Computed values

Q: What does r2SCAN+rVV10 give for Ti-doped m-Hf0.25Zr0.75O2 (P21/c), 6.25 cat% Ti (stress-free, one quasi-random Zr23Hf7Ti2O64 cell)?
A: The monoclinic β angle is 99.2 degrees and the unit-cell volume per cation site is 34.52 Å^3.